Calculated properties

We ran DFT-HSE06 on ZrPd6In (P4/mmm) and found that its near-Fermi-level density of states (DOS, window half-width ≈ 0.4 eV) is 0.191 states/eV per atom.
When a Fe dopant on a Co site in NbRuCoAg (No. 47) (1 in 8) is calculated with DFT-r2SCAN, the a-axis length is 3.628 Å, the unit cell dimension b is 3.880 Å, the lattice constant c is 4.155 Å, the average distance from the dopant site to its 12 nearest neighbors is 2.759 Å and the volume change per atom is 0.351 %.
When an In dopant on a Sn site (next to 4 Au and 2 Sb) in AuSn3Sb2 (No. 139) (1 in 15) is calculated with r²SCAN+SOC, the near-Fermi-level density of states (DOS, window half-width ≈ 0.4 eV) is 0.443 states/eV per atom.
We ran HSE12s on layered perovskite NaLaTiO4 and found that its calculated lowest direct band-gap energy E_dir is 4.774 eV.